DFT results

Si(111):Cl with one Cl on every top-layer Si atom, plus 1.7 adsorbed Cl per nm², removal of one surface atom as SiCl(g), simulation cell with a 1.15 nm² cross-section parallel to the surface | RPBE//r2SCAN+rVV10 (remark: not checked against measurements; a rebuilt layer, which a real surface needn't reach; an upper bound) | removal energy (at the easiest site found, with any ligands taken from the surface) 3.97 eV